Compound; Symmetry; Case; Functional; Remark; Result
the aqueous cleavage of the Si-O bond of Si(OH)F2-OSi(OH)3 (a cluster model of SiO2) by HF with H3PO4; -; 3 further explicit waters, etchant at 1 mol/L, its parts already together, associative path; ωB97M-V/C-PCM//B3LYP-D4; this method missed its lab check; "free energy of the pre-reaction complex with respect to the isolated reactants at 25 °C 20.4 kJ mol⁻¹; Gibbs free energy of the first transition state (Si-F bond formation and H transfer) relative to the separated reactants at 25 °C 43.2 kJ mol⁻¹; Gibbs energy change from the separated reactants to the first intermediate (adduct) at 25 °C 13.3 kJ mol⁻¹; ΔG(separated reactants → adduct Int2) at 25 °C 51.3 kJ mol⁻¹; Gibbs free energy of TS3 (Si-O bond cleavage) relative to the separated reactants at 25 °C 50.4 kJ mol⁻¹; G_rel of the product complex (25 °C, reference: infinitely separated reactants) 41.0 kJ mol⁻¹"
zinc-blende GaAs; F-43m; Ni on Ga's site, neutral, 3 unpaired electrons, 1e20 defects/cm³; r2SCAN + T-matrix and Boltzmann transport; "this method missed its lab check; leaves out scattering by the defect's spin or reorientation"; "kL (T = 200 K) 54.4 W/m·K; kL (T = 400 K) 26.9 W/m·K; kL (T = 600 K) 17.4 W/m·K"
gaseous SiEt; -; name: ethylsilicon; binary-encounter-Bethe (BEB) theory on G0W0 levels//ωB97X-D3(BJ); not checked against measurements; electron kinetic energy at the ionisation cross-section peak (E_peak) 60 eV
indium zinc oxide (amorphous, 1 In per 2 Zn); -; "Zn atom (bonded to 4 O; to 5 O without the defect; 3.26 Å from the defect) at an O vacancy (charge +2; the missing O was bonded to 2 In and 2 Zn; nearest metals In at 2.4 Å, In at 2.4 Å, Zn at 2.5 Å, Zn at 2.5 Å and Zn at 2.8 Å)"; HSE06 on r2SCAN geometries; "such values missed their lab check; a learned potential made the glass; includes a lasting rearrangement of the glass"; ⁶⁷Zn quadrupolar coupling constant C_Q 14.6 MHz
amorphous Al2O3 with an amorphous ZrO2 overlayer; -; "O atom (bonded to 3 Al at 1.73 to 1.87 Å; 2.7 Å from the defect's centre; 5.7 Å into the amorphous Al2O3 from the interface) at an O vacancy (charge 0; 4.2 Å into the amorphous Al2O3 from the interface) in a stack"; HSE06 ΔSCF; "atoms' shifts narrowly missed their lab check; one small model of the interface"; O 1s chemical shift relative to the same atom in the absence of the defect -0.40 eV
Cu(CH3NC(CH3)NCH2) adsorbed on Al/Cu-terminated η2-CuAl(001) (axes b < c < a); -; -; r2SCAN+rVV10//rev-vdW-DF2; the same calculation in rev-vdW-DF2 missed its lab check; E_f (vs. Cu(s), CH4(g), NH3(g), H2(g)) 3.85 eV
amorphous In-Ga oxide (In:Ga = 1:5); -; "Ga atom (bonded to 4 O; 3.95 Å from the defect) at an O vacancy holding two H (charge 0; as two H on metals; the missing O was bonded to 3 Ga; nearest metals Ga at 2.0 Å, Ga at 2.1 Å, Ga at 2.5 Å, Ga at 3.4 Å and In at 3.5 Å)"; HSE06 on r2SCAN geometries; "such values missed their lab check; a learned potential made the glass"; NQCC C_Q for Ga-71 -16.1 MHz
SiBr on Si-terminated ZrSi2(021) (cell axes c < a < b); -; -; rev-vdW-DF2; -; "Bader net charge Q_ads -0.31 e; adsorption-induced work function shift Δφ for a surface area of 0.92 nm² per adsorbate 0.13 eV; highest-frequency harmonic mode of the adsorbate 415 1/cm"
ZnEt2 adsorbed on Ge(111), with one Cl on each top Ge atom; -; coverage 0.80 per nm², intact; r2SCAN+rVV10; at best metastable, as a reacted form is lower in r2SCAN+rVV10; closest-contact distance between adsorbate Zn and surface Cl atoms not bonded to each other 3.13 angstrom
the gas-phase ligand exchange InF3 + SiH2Cl2 → InHF2 + SiHCl2F; -; -; transition-state theory with Eckart tunneling on ωB97M-V//ωB97X-D3(BJ); "not checked against measurements; overstated, as the saddle lies below the reactants"; "log₁₀ of the second-order rate constant (cm³ molecule⁻¹ s⁻¹) in the infinite-pressure limit at 100 °C -13.3; log₁₀ of the second-order rate constant (cm³ molecule⁻¹ s⁻¹) in the infinite-pressure limit at 200 °C -13.5; log₁₀ of the second-order rate constant (cm³ molecule⁻¹ s⁻¹) in the infinite-pressure limit at 300 °C -13.7; log₁₀ of the second-order rate constant (cm³ molecule⁻¹ s⁻¹) in the infinite-pressure limit at 400 °C -13.8"
bare Ru(10-10) following chlorine adsorption, 1.1 × 10¹⁴ cm⁻² Cl added; -; reaction Cl(g) → Cl(surface), 0.92 nm² cell; RPBE//r2SCAN+rVV10; "r2SCAN+rVV10 missed its lab check; its electronic state is in doubt; r2SCAN+rVV10's magnetism here may be an artefact"; integral reaction energy at this coverage, averaged from zero coverage -3.51 eV
amorphous In-Ga-Zn-O (In:Ga:Zn = 2:1:1); -; "O atom (bonded to 1 In and 2 Ga; 2.84 Å from the defect) at interstitial H (charge -1; as H on metal; nearest metals In at 1.8 Å, Ga at 1.9 Å, Ga at 2.7 Å, Ga at 3.2 Å and In at 3.2 Å)"; DFT (r2SCAN); "not checked against measurements; a learned potential made the glass; the structure isn't a minimum in HSE06; usually not the lowest form at this charge; includes a lasting rearrangement of the glass; without the cell's charged background, about 0.2 eV higher per unit of positive charge; with the core hole its sign may differ"; "O 1s binding energy shift in the initial-state approximation, relative to the O mean in the pristine film -0.16 eV; initial-state O 1s core-level binding energy shift relative to the same atom in the defect-free structure 0.09 eV"
cuprite Cu2O; -; Na_Cu–H_i complex, in its lowest form at each charge; DFT (r2SCAN); "the supercell may bias an open shell's anisotropy; not checked against measurements"; "min. slope of formation energy vs. (001) biaxial tensile strain across orientational variants of the defect, charge 0 -32 meV/%; upper bound over defect orientations of the formation energy change per unit tensile biaxial strain in the (001) plane, defect charge 0 9 meV/%; rate of change of the formation energy with uniaxial-stress tensile strain along [110], q = 0, lowest value over orientations -14 meV/%; dE_f/dε for uniaxial stress ∥ [110] (ε > 0 in tension, q = 0, max. over orientations) 16 meV/%"
gallium zinc oxide (amorphous, 1 Ga per 1 Zn); -; "O atom (bonded to 4 Zn; 2.90 Å from the defect) at an O vacancy holding one H (charge +1; as H on metal; the missing O was bonded to 2 Ga and 2 Zn; nearest metals Ga at 1.8 Å, Ga at 2.1 Å, Zn at 2.4 Å, Zn at 2.4 Å and Zn at 3.5 Å)"; LAK on r2SCAN geometries; "such values missed their lab check; a learned potential made the glass"; nuclear quadrupole coupling constant C_Q of ¹⁷O 2.74 MHz
gallium zinc oxide (amorphous, 2 Ga per 1 Zn); -; "Ga atom (bonded to 4 O; 3.63 Å from the defect) at an O vacancy (charge 0; the missing O was bonded to 2 Ga and 1 Zn; nearest metals Ga at 1.4 Å, Ga at 1.7 Å, Zn at 2.3 Å, Ga at 3.1 Å and Ga at 3.1 Å)"; LAK on r2SCAN geometries; "such values missed their lab check; a learned potential made the glass"; NQCC C_Q for Ga-71 -17.2 MHz
bare C54-TiSi2(001); -; Cl atom (bonded to Mo) of intact adsorbed MoOCl4, coverage 0.64 per nm²; r2SCAN on r2SCAN+rVV10 geometries; "the thin slab distorts; the surface is metastable, as it has a lower form; partly dissociated, with a bond stretched by over 18%; at best metastable, as a reacted form is lower; a charge-transfer final state, so the main line may lie higher"; "atoms-in-molecules (AIM) charge on Cl with the core vacancy present and its charge counted 0.03 e; adsorbate's uptake of Bader electrons in response to core ionisation (overstates the charge transfer) 0.82"
NiSi2; Fm-3m, cubic; vacancy-mediated migration of tin, on Si's site, paired with a vacancy of Si; PBEsol on r2SCAN geometries; "not checked against measurements; an upper bound; activation energies built on it missed their lab check"; "activation energy for migration in three dimensions 1.35 eV; highest transition-state energy among the impurity hops, referenced to the ground-state impurity–vacancy complex 0.67 eV"
O interstitial in amorphous In-Ga-Zn-O (In:Ga:Zn = 1:1:2); -; at a site where it rests at charge 0 as a peroxide ion, with O bonded to Ga at 1.97 Å, Ga at 2.05 Å, and O bonded to Ga at 1.92 Å, Zn at 1.95 Å; DD-PBE0; "a learned potential made the glass; not checked against measurements, and a related check on crystals missed; a single hole may be bound too weakly; one site in one model; includes a lasting rearrangement of the glass; a lower form of another sort isn't counted"; U_eff -1.19 eV
a Si dangling bond (backed by two C and one O) near the interface of SiO2 on 3C-SiC(001); -; 0.8 Å into the 3C-SiC from interface 1, total charge 0, reaction: Si• + HF → Si-F + H; r2SCAN + harmonic transition-state theory; "one path at one site in one model; the released atom ends up bonded, not free; only H's modes are counted, with one too many at the saddle; no tunnelling; not checked against measurements"; "kf,H/kf,D at 125 °C 2.1; kf,H/kf,D at 400 °C 1.5"
loss of one H atom from adsorbed CH2C(O)CHC(CH)O to the Rh(100) surface, leaving CH2C(O)CHC(C)O* and H*; -; -; rev-vdW-DF2; -; "length of the breaking C-H bond in the transition state 1.42 angstrom; magnitude of the TS imaginary frequency with the slab atoms held fixed 385 1/cm; net adsorbate charge at the transition state from Bader analysis -0.90 e; zero-point energy correction to the forward activation energy -0.14 eV"
amorphous Si3N4 bearing fluorine and NH in a rearranged geometry; -; one impact of a neutral 15 eV Ar atom, incident along the normal, aimed at a point 0.1 Å from the highest Si atom, on a line that passes 0.69 Å from F 0.6 Å above the top and 0.10 Å from Si 0.8 Å below the top, slab at 0 K, depths below the host's highest atom, negative above it; r2SCAN molecular dynamics; "one trajectory, not a mean; a learned potential made the glass"; "distance of the incident particle from the nearest target atom 1.3 fs into the simulation 3.23 angstrom; distance of the incident particle from the nearest target atom 8.8 fs into the simulation 2.61 angstrom; distance of the incident particle from the nearest target atom 16.3 fs into the simulation 2.04 angstrom; distance of the incident particle from the nearest target atom 23.8 fs into the simulation 1.74 angstrom; distance of the incident particle from the nearest target atom 25.3 fs into the simulation 1.75 angstrom; distance of the incident particle from the nearest target atom 38.8 fs into the simulation 2.50 angstrom"
one S atom on free-standing monolayer h-BN with a four-atom hole (one N and its three neighbours) whose 6 rim atoms each carry one H; -; where it lands; r2SCAN+rVV10; -; "distance to the membrane center plane 1.95 angstrom; partial charge on S (Bader) -0.26 e; μ_S (PAW sphere) 0.00 Bohr magnetons; distance from the guest S to the nearest N atom in the sheet 1.86 angstrom; largest atomic shift in the 2D host lattice 0.58 angstrom; total spin magnetic moment 0.00 Bohr magnetons"
α-quartz SiO2; -; v_O–H_i complex, net spin 1 μB at charge 0 and 0 μB at charge -1, in a metastable form at charge 0; hybrid DFT (HSE06); one charge is never the lowest (negative U); "(0/−1) CTL above the VBM 5.14 eV; (0/−1) CTL below the CBM 2.68 eV"
gas-phase dissociative electron attachment e⁻ + FeCpMe(CO)2 → FeCp(CO)2 + CH3⁻; -; -; r2SCAN-D4//ωB97X-D3(BJ); not checked against measurements; 0 K thermochemical limit for the reaction 1.87 eV
rutile SnO2; P4_2/mnm, tetragonal; Fe_Sn, in its lowest form at each charge; DD-r2SCAN; "the supercell may bias an open shell's anisotropy; not checked against measurements"; "biaxial strain coefficient of the formation energy ((001) plane, tensile strain positive) in charge state +1, Fermi energy at the valence-band maximum 139 meV/%; formation energy change per unit tensile strain under [100] uniaxial stress, q = +1, EF at the valence band maximum 28 meV/%"
free-standing hexagonal BN monolayer with one B atom replaced by Hf; -; -; rev-vdW-DF2; "the conduction band edge is a weakly bound state; such values missed their lab check"; (+1/0) CTL below the CBM 3.05 eV
4H-SiC; P6_3mc, hexagonal; Ta_Si, 4H polytype, charge -1, spin 1, on the quasi-cubic site of Si, about C3v symmetry, nucleus: C with 3 Si at 1.83 to 1.84 Å and 1 Ta at 2.07 Å, 2.07 Å from the atom with the most spin, mean of 3 alike; hybrid DFT (HSE06); rough, as it's sensitive to the k-mesh; "carbon-13 contact hyperfine coupling -6.22 MHz; dipolar ¹³C hyperfine coupling constant T (A∥ = a_iso + 2T) 1.26 MHz"
amorphous In-Ga-Zn-O (In:Ga:Zn = 5:1:6); -; "H atom (neighbours Zn at 1.73 Å (which has 3 O), In at 2.06 Å (5 O); nearest O at 2.51 and 2.67 Å) at an O vacancy holding one H (charge 0; as H on metal; the missing O was bonded to 2 In and 2 Zn; nearest metals Zn at 1.9 Å, In at 2.0 Å, In at 2.0 Å, Zn at 2.3 Å and Zn at 3.1 Å)"; HSE06 on r2SCAN geometries; "not checked against measurements; a learned potential made the glass; it may ionize in a larger cell; this form is never the stable one in HSE06"; "isotropic hyperfine constant A_iso of ¹H 88 MHz; ¹H hyperfine coupling tensor principal component (smallest in magnitude) 84.0 MHz; ¹H A-tensor principal value (middle by absolute value) 84.0 MHz; ¹H hyperfine interaction along the principal axis of strongest coupling 95.0 MHz"
gaseous LaH(iPr)2⁺; -; doublet, cation of: hydridodiisopropyllanthanum; ωB97X-D3(BJ); -; "lowest Hirshfeld spin population on one isopropyl ligand 0.02; highest Hirshfeld spin population on one isopropyl ligand 0.86"
intermediate of the gas-phase reaction Ru(EtCp)(dmpd) + Si(NH2)4 → Ru(EtCp)(NH2) + Si(NH2)3(CH(C(CH2)(CH3))2); -; "singlet, with both the old and the new bonds; second reactant: a molecular model of an amino group; surface modeled: silicon nitride; dmpd: 2,4-dimethylpentadienyl"; ωB97M-V//ωB97X-D3(BJ); not checked against measurements; ΔH_298 with respect to the isolated reactants 101.9 kJ mol⁻¹
*CH3C(CH2)OH → *CH3C(CH)OH + *H on NiAl(100) (Al-terminated); -; -; RPBE//rev-vdW-DF2; not checked against measurements; reaction energy at infinite separation of the adsorbed species 0.29 eV
hydroxylated (-111) face of monoclinic-phase ZrO2 bearing 4.5 bridging OH groups per square nanometer; -; "surface Zr atom (bonded to 7 O, and to O of the adsorbate; 1.2 Å below the adsorbate-free surface's top heavy atom) beside intact adsorbed CoCp(CO)2, coverage 0.75 per nm²"; r2SCAN ΔSCF on r2SCAN+rVV10 geometries; "its lab check passed, but had no case like this; less sure for a transition metal in a compound"; Zr 3d5/2 initial-state shift vs. the substrate line 0.48 eV